First-principles data

Within revTPSS, RhAl3 in #221 (+2% [111] uniaxial strain, lateral dimensions fixed) is found to have a density of states within about 0.2 eV of the Fermi level of 0.316 states/eV per atom, a mean Fermi velocity of 6.135 10⁵ m/s, an energy relative to the unstrained cell of 3.646 meV/atom and a uniaxial stress, positive in tension of 4.011 GPa.
Al3GaAs4 in #215 (under biaxial strain of +4.5% in the (111) plane) was studied in LDA (VWN), where its calculated band gap equals 0.32 eV. When unstrained Ga0.25Al0.75As (alloy, F-43m) is measured, the band gap is 2.0 eV (300 K, indirect, Schottky barrier photoresponse).
Pb6SiO8 in #186 was studied in DFT-PBEsol, where its density equals 7.881 g/cm³, its mean distance to the nearest neighbour equals 2.005 Å, its lattice constant a equals 7.470 Å, its lattice constant c equals 12.20 Å and its mean distance from the Pb site to its 2 nearest neighbours equals 2.184 Å.
half-Heusler zirconium nickel tin in #216 (under biaxial strain of +1% in the (001) plane) was studied in DFT-PBEsol (remark: without LO-TO splitting), where its highest zone-center phonon equals 226 cm-1.